ordered Nb$_{3}$Al$_{0.5}$In$_{0.5}$ (Pm-3); DFT (r2SCAN) (remark: doubtful: the cell and its end members may not have kept one structure); energy of mixing from Nb3Al and Nb3In in the Pm-3n structure 0.653 meV/atom